First-principles data

r²SCAN gives interstitial Ga in TaNbC in P3m1 an Eb of one added Ga atom of -3.96 eV, an effective volume of one added gallium atom of 18.4 Å³ and a total magnetic moment of the cell with one extra Ga atom relative to the pristine cell of 0.00 μB.